Calculated properties

BaCu3Si [P4/nmm] | MS-PBEl (remark: doubtful: it includes the strain energy of another functional's geometry) | E_f: -0.08 eV/atom
RbAlAs [C2/m] | PET-OMat-S+D3(BJ) (machine-learned potential) | elastic Debye temperature θD: 246.4 K
AgFeCl3I [P1] | r²SCAN | mean atomic volume: 31.4 Å³ per atom
Mg4Ta2Pd3Pt3 [P4/mmm], 1:1 superlattice | r²SCAN | calculated band gap: 0.00 eV